Simulation summary

Te(tBu)2 adsorbed on bare Cu(111), 0.67 intact molecules per nm² by rev-vdW-DF2 => shortest bond from adsorbate Te to surface Cu 2.65 Å